Fe2Co3Ga (C2/m) was studied in PBEsol, where its total magnetic moment per atom equals 1.58 μ_B/atom. The (0 1 0) face of In5NP3As (Cm, #8) (4.0 Å thick) was studied in HISS, where its ionization potential equals 6.23 eV.